mTASK gives Cd4Ba2P2SbAs (space group I4mm, tetragonal) an average electron effective mass of 0.21 m_e.
GAM gives CdPt5 (space group Cmmm, orthorhombic) an E_f of -0.1 eV/atom.
DFT (LDA) gives Zn3CdS2Se2 (space group Amm2, orthorhombic) an E_f of -0.7 eV/atom.
MS1 predicts that Cd4SbAs3Br4 (space group Cm, monoclinic) (remark: doubtful: it includes the strain energy of another functional's geometry) has a mixing energy relative to CdSbBr and CdAsBr in the P21/m structure of 8.240 meV/atom.